Calculations on hexagonal Li3Sb (P63/mmc) (under +2.4% of biaxial strain in the (0001) plane) with DFT-LDA yield a computed largest energy gap near the Fermi level of 0.566 eV and a computed energy of the lowest unoccupied state relative to the highest occupied state of 0.566 eV. In experiments on unstrained Li3Sb (α, Na3As type, P63/mmc), the band gap is 1.0 eV (thermal gap, approximate).
With DFT (PBEsol), we obtain for neutral v_O in rhombohedral C₂NOZr₄ (R-3m) (periodic cell with 32 atoms) a density of states N(E) averaged over approximately EF ± 0.4 eV of 0.306 states/eV per atom.